Calculated properties

the Cr(001)/P4mm-PbZr0.5Ti0.5O3(001)/Cr(001) junction in short circuit (16 cation planes thick, ending in (Zr,Ti)O2 below and PbO above, ordered alloy, bcc Cr strained to fit the film, abrupt single-domain model, polarized toward the top interface) was studied in PBEsol on r2SCAN+rVV10 geometries (remark: not checked against measurements; sensitive to spin; a band edge may be pinned at the Fermi level), where its out-of-plane electric field in the film (negative if it opposes the polarization) equals -0.4 MV/cm.